Simulation summary

CrRb<sub>2</sub>Cl<sub>2</sub>F<sub>4</sub> (space group #139) was studied in r2SCAN+U, where its theoretical VBM–CBM gap equals 1.20 eV. Within DFT-r2SCAN, Tb2Mg2Ru (space group I4/mmm) (remark: 4f levels left out) is found to have a theoretical VBM–CBM gap of 0.00 eV. Within DFT-r2SCAN, Co<sub>3</sub>YLi<sub>2</sub>O<sub>8</sub> (space group #166) is found to have a theoretical VBM–CBM gap of 0.00 eV. PtGeSe (space group #29) was studied in DFT-r2SCAN, where its theoretical VBM–CBM gap equals 0.61 eV. NiCo<sub>2</sub>GdB<sub>2</sub> (space group #65) was studied in DFT-r2SCAN, where its theoretical VBM–CBM gap equals 0.00 eV. Within r2SCAN+rVV10, TiTl<sub>3</sub>OBr<sub>5</sub> (space group #1) is found to have a theoretical VBM–CBM gap of 1.83 eV. As measured, TlInSnS4 (hexagonal) has a band gap of 1.8 eV. TlInSnS4 (space group P2/m) was studied in DFT-HSE06, where its theoretical VBM–CBM gap equals 1.82 eV. When NbSe2 (P63/mmc) is measured, the band gap is 0 eV (a metal, no gap). Within vdW-DF-cx, 3R-niobium(IV) selenide is found to have a theoretical VBM–CBM gap of 0.00 eV.